Simulation summary

baddeleyite-type HfO$_2$, vacancy-strontium pair (VO–SrHf), charge -1, spin 1/2, on the O site with 3 Hf at a mean 2.08 Å, about C1 symmetry, nucleus: Hf with 6 O at 1.98 to 2.24 Å, 3.56 Å from the atom with the most spin / PBEsol on HSE06 geometries (remark: hardly checked against measurements for such a metal; the orbital term is left out, and may be large; the isotropic part lacks core polarization) / Hf-177 isotropic HFCC 138 MHz / dipolar ¹⁷⁷Hf hyperfine coupling constant T (A∥ = a$_{iso}$ + 2T) 12.1 MHz